BiIn₃Te₆ (bismuth indium telluride), neutral antisite tellurium on the indium sublattice (Te_In) (6-fold site) in a sheet, supercell size: 40 atoms, reference: pure elements by DFT-HSE06 (remark: doubtful: it includes the strain energy of another functional's geometry) -> formation energy 1.91 eV
Y₂Rh₃Si (yttrium rhodium silicide) [R3̄m], neutral yttrium vacancy (V_Y), supercell size: 24 atoms, reference: pure elements by DFT-r2SCAN -> formation energy 1.99 eV
lutetium sesquitelluride [Fddd], neutral lutetium vacancy (V_Lu) (site 1 of 2), Te-rich limit, 40-atom supercell by DFT-r2SCAN (remark: doubtful) -> formation energy 2.31 eV
In₃Ga₂AlAs₆ (indium gallium aluminum arsenide) [Pm], neutral gallium interstitial (Gaᵢ), supercell size: 24 atoms, reference: pure elements by rev-vdW-DF2 (remark: doubtful: it includes the strain energy of another functional's geometry) -> formation energy 2.18 eV
intermetallic YTi₂Pd₉ [P4/mmm], neutral antisite yttrium on the palladium sublattice (Y_Pd) (site 3 of 4), supercell size: 24 atoms, reference: pure elements by rev-vdW-DF2 (remark: doubtful: it includes the strain energy of another functional's geometry) -> formation energy 1.86 eV
CaScSb (calcium scandium antimonide) [P4/nmm], neutral antimony interstitial (Sbᵢ), supercell size: 24 atoms, reference: pure elements by DFT-PBEsol -> formation energy 2.04 eV
HfRu₃C (hafnium ruthenium carbide) [Pm3̄m], neutral antisite hafnium on the ruthenium sublattice (Hf_Ru), supercell size: 40 atoms, reference: pure elements by DFT-HSE06 (remark: doubtful: it includes the strain energy of another functional's geometry) -> formation energy 1.45 eV
NiPtBi2O8 [P2/m], neutral O vacancy (next to 2 Bi and 1 Pt), 24-atom cell, from the pure elements by DFT-HSE06 (remark: doubtful: it includes the strain energy of another functional's geometry) -> formation energy 2.46 eV
intermetallic NbFePd₁₄ [P4/mmm], neutral antisite iron on the palladium sublattice (Fe_Pd) (site 4 of 5), supercell size: 32 atoms, reference: pure elements by DFT-HSE06 (remark: doubtful: it includes the strain energy of another functional's geometry) -> formation energy -0.62 eV
intermetallic HfFe₄Pd [F4̄3m], neutral antisite palladium on the hafnium sublattice (Pd_Hf), supercell size: 24 atoms, reference: pure elements by DFT-HSE06 (remark: doubtful: it includes the strain energy of another functional's geometry) -> formation energy 0.38 eV
W₄STe₇ [Pm], neutral tungsten interstitial (Wᵢ), supercell size: 24 atoms, reference: pure elements by optB88-vdW (remark: doubtful: it includes the strain energy of another functional's geometry) -> formation energy 4.06 eV
intermetallic RuRh₂Pt₆ [C2/m], neutral antisite ruthenium on the rhodium sublattice (Ru_Rh), supercell size: 36 atoms, reference: pure elements by DFT-r2SCAN -> formation energy 0.05 eV
RbLiTeCl₆ [P312], neutral krypton interstitial defect (Krᵢ), supercell size: 27 atoms, reference: pure elements by DFT-PBEsol -> formation energy 0.44 eV
OsSi [Pm-3m], neutral Si vacancy, 32-atom cell, Si-rich by TPSS (remark: doubtful) -> formation energy 2.15 eV
intermetallic SrAu₄ZnIn [I4̄m2], neutral oxygen interstitial defect (Oᵢ), supercell size: 28 atoms, reference: pure elements by MACE-MPA-0 (machine-learned potential) -> formation energy -1.25 eV
cubic potassium hexabromoiridate, neutral potassium interstitial (Kᵢ), supercell size: 36 atoms, reference: pure elements by DFT-r2SCAN -> formation energy -3.06 eV
InAl2BP4 [Pm], neutral Al vacancy (site 1 of 2), 32-atom cell, from the pure elements by r2SCAN+SOC (remark: doubtful: it includes the strain energy of another functional's geometry) -> formation energy 3.87 eV
Cu8In3Sn [P3m1], neutral In-on-Cu antisite (site 1 of 4), 36-atom cell, from the pure elements by DFT-HSE06 (remark: doubtful: it includes the strain energy of another functional's geometry) -> formation energy 1.10 eV
Mg₃Hf₂TaN₆ (magnesium hafnium tantalum nitride) [C2/m], neutral antisite magnesium on the hafnium sublattice (Mg_Hf), supercell size: 36 atoms, reference: pure elements by DFT-HSE06 (remark: doubtful: it includes the strain energy of another functional's geometry) -> formation energy 0.98 eV
Ba3MnSn2O9 [P-3m1], neutral Mn-on-Sn antisite, 30-atom cell, from the pure elements by DFT-r2SCAN -> formation energy 0.21 eV
YSc₂ZrSb₂ (yttrium scandium zirconium antimonide) [I4mm], neutral antimony vacancy (V_Sb) (next to 4 Sc, 4 Y and 1 Zr), supercell size: 30 atoms, reference: pure elements by WC (remark: doubtful: it includes the strain energy of another functional's geometry) -> formation energy 4.37 eV
Ru6IrAg [P4/mmm], neutral Ir vacancy, 32-atom cell, from the pure elements by DFT-PBEsol -> formation energy 3.91 eV
HfVAl2 [P4/mmm], neutral C interstitial, 32-atom cell, from the pure elements by DFT-r2SCAN -> formation energy -0.14 eV
CsRbTe (cesium rubidium telluride) [P4/nmm], neutral antisite rubidium on the cesium sublattice (Rb_Cs), supercell size: 24 atoms, reference: pure elements by DFT-HSE06 (remark: doubtful: it includes the strain energy of another functional's geometry) -> formation energy 0.07 eV